[DFT-r2SCAN] LaNb3Ga2B4 (P2/c): volume = 15 Å³/atom